Task: estimate the r2SCAN+rVV10 result for a fcc Th(100)/hexagonal ZnS(10-10) [4H polytype] stack.
Answer: shortest distance across 2.71 Å and interface dipole -0.73 eV

Task: estimate the r2SCAN with HSE06 band edges result for a Re$_{3}$Mn gate electrode on a-Al$_{2}$O$_{3}$ (remark: a learned potential made the glass; doubtful).
Answer: hole barrier 4.167 eV

Q: What does r2SCAN+rVV10 give for P21/m PbTi3O7(001) on P4/nmm SrTiN2(001)?
A: The work of separation is 1.70 J/m², the shortest distance across is 1.82 Å and the interface dipole is 2.60 eV.

Q: What does r2SCAN+rVV10 give for the Bi(0001)/monolayer PtSe$_{2}$ junction?
A: The unrelaxed work of separation is 0.319 J/m², the spacing is 3.109 Å, the work function of the contact is 3.979 eV and the change of vacuum level on adding the sheet is 0.536 eV.

Q: What does r2SCAN+rVV10 give for Cu(111) bonded to MgO(001) (rock salt structure) (remark: this method failed a lab check: a work of adhesion's change between two substrates)?
A: The work of separation is 0.83 J/m², the work of adhesion (at most twice the metal's surface energy) is 0.83 J/m² and the contact angle is 124 degrees.
In the lab, Cu on MgO shows a work of adhesion of 1.92 J/m² ((100) face, 298 K, solid Cu film, assumes film roughness factor 1.14, adsorption calorimetry).

Task: estimate the r2SCAN+rVV10 result for the Ni(110)/monolayer TiS$_{3}$ junction (remark: the sheet didn't stay whole).
Answer: unrelaxed work of separation 2.796 J/m², spacing 1.776 Å, work function of the contact 4.326 eV and change of vacuum level on adding the sheet 0.707 eV

Q: What does r²SCAN give for a HfNb gate electrode on a-HfO$_{2}$ (remark: a learned potential made the glass; this method failed a lab check: effective work function on HfO₂)?
A: The effective work function is 3.570 eV.

Q: What does r²SCAN give for P in place of Si at the interface of NiSi(101) on Si(111) (1.95×10¹⁴ per cm²) (remark: an idealized interface; this method failed its lab check)?
A: The segregation energy (from the interior of Si) is -1.28 eV, the segregation energy (from the interior of NiSi) is -1.06 eV, the partition energy (inside NiSi less inside Si) is -0.22 eV and the shift of the electron barrier (doped less clean) is 0.02 eV.

Q: What does r2SCAN+rVV10 give for Pnnm CuSe2(010) on Pm-3m BaSnO3(110)?
A: The shortest distance across is 1.82 Å and the interface dipole is 0.29 eV.

Task: estimate the r2SCAN+rVV10 result for the In(101)/monolayer ZrNCl junction.
Answer: unrelaxed work of separation 0.317 J/m², spacing 3.358 Å, work function of the contact 3.899 eV and change of vacuum level on adding the sheet 0.820 eV

Task: estimate the r2SCAN+rVV10 with HSE06 band edges result for a film of zircon-type ZrSiO$_{4}$(110) on tetragonal PrOBr(001) (remark: 4f levels left out).
Answer: valence offset (film less substrate) -1.65 eV and conduction offset (film less substrate) -0.54 eV

Task: estimate the r2SCAN with hybrid band edges result for a-Al$_{0.6}$Sc$_{0.4}$O$_{1.5}$ on top of InGaAs$_{2}$ (remark: a learned potential made the glass; this method failed its lab check).
Answer: electron barrier 2.915 eV and hole barrier 3.08 eV

Task: estimate the dielectric-dependent PBE0 result for a-Al$_{0.7}$B$_{0.3}$O$_{1.5}$ on top of 4H-SiC (remark: a learned potential made the glass).
Answer: theoretical insulator gap 8.161 eV

Q: What does r²SCAN give for ScCo on top of Si(110)?
A: The interface energy is -0.24 J/m².

Task: estimate the r2SCAN+rVV10 with HSE06 band edges result for Ag(001) bonded to Sc$_{2}$Si$_{2}$O$_{7}$(110) (thortveitite structure).
Answer: electron barrier 1.73 eV

Q: What does r²SCAN give for Si(001)/SiO$_{2}$ interface with interstitial F, graded model (1.69 × 10¹⁴ atoms per square centimeter) (remark: another sort of site lies lower; a nearly equal site gives another shift; an idealized interface; this method failed its lab check)?
A: The segregation energy (from the interior of Si) is -1.46 eV and the potential step from the dopant (rise of SiO2's bands against Si's) is 0.13 eV.